Calculated properties

## Pt2AuCu5 [I4/mmm], point defect Pt_{Cu}^× (next to 2 Au, 6 Cu and 4 Pt), 32-site supercell
hybrid DFT (HSE06) results
density of states within about 0.4 eV of the Fermi level: 0.271 states/eV per atom

## HfP2O6F2 [P-3m1]
MS2 results
remark: doubtful: it includes the strain energy of another functional's geometry
formation energy: -2.68 eV per atom